Simulation summary

| compound | expt. | theory | remark | result |
|---|---|---|---|---|
| orthorhombic LiC(011) covered by hexagonal LaZn5(10-10) | - | r²SCAN+rVV10 | this method failed a lab check: work of separation | work of separation 0.98 J/m² |
| Mn5Si3-type Ti5Si3(0001) covered by face-centered cubic Pt(111) | - | r²SCAN+rVV10 | - | work of separation 5.68 J/m²; shortest distance across 2.42 Å; contact potential 2.57 eV |
| tetragonal AgGaSe2(101)/SiC(110) (F-43m) | - | r²SCAN+rVV10 with HSE06 band edges | - | valence offset (film less substrate) 0.44 eV; conduction offset (film less substrate) -0.40 eV |
| β-AlIn0.25Ga0.75O3/β-Al0.25Ga1.75O3 on β-Al0.25Ga1.75O3(−201) | - | a dielectric-dependent hybrid with spin–orbit coupling | this method failed a lab check: barrier for holes | hole barrier from the first layer into the second -0.021 eV |
| NaCl-type InTe(111) covered by orthorhombic YGe(010) | - | r²SCAN+rVV10 | - | work of separation 1.58 J/m²; shortest distance across 3.15 Å; contact potential -2.45 eV |
| Zr2Ga/β-Ga2O3(100) Schottky junction | - | r²SCAN with HSE06 band edges | this method failed its lab check | electron barrier 0.12 eV; hole barrier 4.06 eV |
| AlP/GaP on Al0.25Ga0.75P(001) | the interface of AlP with GaP (zincblende): valence band offset = 0.55 eV (GaP's edge is the higher) | HSE06 with spin–orbit coupling | - | electron barrier from the first layer into the second 0.591 eV; hole barrier from the first layer into the second -0.606 eV; calculated first layer's gap 2.216 eV; calculated second layer's gap 2.200 eV |
| Ag(111) bonded to MgWO4(−111) (wolframite structure) | - | r²SCAN+rVV10 | - | spacing 2.13 Å |